Calculated properties

PBE0-D3(BJ) on r2SCAN+rVV10 geometries predicts that one NH3 molecule in amorphous SiBCN with 8% H (modelled as Si28B24N54C8H10) (at one cell's lowest site, centred 2.45 Å from the nearest atom of the undisturbed glass, closest contact H to N 1.75 Å) (remark: not checked against measurements; the glass is a bond-switching model; for the intact gas, which may also react with the glass) has a ΔE_sol (free gas → dissolved state, negative if exothermic) of -1.94 eV. PBE0-D3(BJ)//ωB97X-D3(BJ) predicts that the gas-phase reaction Si(OCH3)3(CH2CH2CH3) + SiF(OH)(OSiH3)2 → Si(OCH3)2(CH2CH2CH3)(OSiF(OSiH3)2) + CH3OH (second reactant: a molecular model of a silanol beside a fluoride; surface modeled: silica) (remark: not checked against measurements) has a 298 K reaction enthalpy of -38.6 kJ/mol. r2SCAN+rVV10 gives bis(N,N'-diisopropylacetamidinato)manganese adsorbed on bare Cu(111) (coverage 0.67 per nm², intact) (remark: partly dissociated, with a bond stretched by over 18%) a Bader charge on the adsorbate (net, positive for electron loss) of -0.01 e, a ΔΦ of -1.53 eV and a magnitude of the net Hirshfeld spin moment on the adsorbate of 4.69 μB. DFT (LDA) predicts that tetragonal (P42/nmc) HfO2 with Sb on 18.8% of the cation sites and compensating vacancies on 4.69% of the O sites (stress-free, one quasi-random Hf26Sb6O61 cell) (remark: not checked against measurements; the tetragonal cell is distorted, and is tetragonal only on average) has a minimum pseudocubic lattice parameter of 5.066 Å, a middle pseudocubic lattice parameter of 5.074 Å and a largest pseudocubic lattice parameter of 5.145 Å. DFT-r2SCAN gives an O atom (bonded to 2 In, 1 Ga and 1 Zn; 3.85 Å from the defect) at interstitial H (charge -1; as H on metal; nearest metals In at 1.9 Å, Zn at 2.1 Å, Ga at 2.1 Å, Zn at 2.3 Å and In at 3.1 Å) in a-InGaZnO4 (remark: not checked against measurements; a learned potential made the glass; usually not the lowest form at this charge; without the cell's charged background, about 0.2 eV higher per unit of positive charge; with the core hole its sign may differ) an O 1s XPS binding energy shift (initial-state approximation) referenced to the mean of all O sites in the defect-free film of 0.29 eV and an initial-state contribution to the O 1s binding energy shift, referenced to the same atom with no defect present of -0.08 eV. DFT-r2SCAN predicts that β-phase Ga2O3 (C2/m) doped on Ga sites to Ta/(Ta + Ga) = 1.67 at.% (6.3×10²⁰ Ta atoms/cm³) (periodic array of neutral dopants, site beside 6 O, at the undoped r2SCAN lattice, no spin-orbit coupling) (remark: not checked against measurements) has a mean energy of the minority-spin Ta d level in the conduction band (above the valence band edge) of 5.09 eV, a bottom of the minority-spin Ta d level in the conduction band (above the valence band edge) of 4.87 eV, a top of the minority-spin Ta d level in the conduction band (above the valence band edge) of 5.39 eV, a filling of the minority-spin CB level with Ta d character of 0.0 % and a share on Ta of the minority-spin Ta d level in the conduction band of 61 %. DD-PBE0 predicts that the nitrogen-on-oxygen substitutional defect in amorphous indium-gallium-zinc oxide (In:Ga:Zn molar ratio of 2:1:1) (at an O site originally bonded to In at 2.02 Å, In at 2.06 Å, In at 2.12 Å) (remark: a learned potential made the glass; not checked against measurements, and a related check on crystals missed; a single hole may be bound too weakly; one site in one model) has an effective correlation energy U of -0.29 eV. ωB97X-D3(BJ) predicts that the gas-phase metathesis of WCl5 with SiH3N(CH3)2 to form W(N(CH3)2)Cl4 and SiH3Cl has a ΔS_r(T = 298 K, P = 1 bar) of -4.1 J/(mol K) and a ZPE contribution to the enthalpy of reaction of 0.0 kJ/mol. r2SCAN-D4/SMD//B3LYP-D4 gives the aqueous reaction Si(CH3)3(OSi(CH3)3) + H2O → Si(OH)(CH3)3 + Si(OH)(CH3)3 (undissociated molecules at 1 mol/L in pure water, no explicit solvent) (remark: checked against only a few measurements) a free energy of reaction ΔG_r (T = 25 °C) of 4.2 kJ/mol. one-shot HSE06 on r2SCAN+rVV10 orbitals and geometries gives a slab model of the tetragonal HfO2 (101) surface (P42/nmc, free-standing, 6 cation layers) (indexed on a 3.6 × 3.6 × 5.2 Å cell, 1×2 cell, bare, doped with 2 Y for Hf and 1 O vacancy per 89 Å² cell, dopants in the middle layers) (remark: not checked against measurements; the doped film is only metastable) a solution energy relative to bixbyite Y2O3 and monoclinic HfO2 of -0.315 eV per Y. rev-vdW-DF2 gives the sublimation Cu4(C3F5O2)4(s) → Cu4(C3F5O2)4(g) (C3F5O2 has SMILES O=C([O-])C(F)(F)C(F)(F)F) (molecular crystal, space group P-1, 2 formula units per primitive cell, an ordered model of a disordered crystal) (remark: this method missed its lab check on differences between like compounds; the crystal's bond lengths may be wrong, to judge by measurements; this functional's sublimation energies depend on the pseudopotentials) an electronic sublimation energy (no vibrational corrections) of 150.0 kJ/mol, an enthalpy change on sublimation at 298 K of 146.3 kJ/mol, a cohesive energy of the crystal relative to unrelaxed molecules of 176.6 kJ/mol and an intramolecular energy change on going from the crystal conformation to the relaxed gas-phase conformation of -26.6 kJ/mol. r2SCAN+rVV10 gives a free-standing (-101) slab of monoclinic (P21/c) ZrO2 with 8 cation layers (with 1 × (O replaced by 2 F) on each face per 35 Å² cell) (remark: not checked against measurements; the k-mesh can miss a band edge) a mean electron affinity χ of the two faces, referenced to the bulk conduction band minimum of 4.47 eV.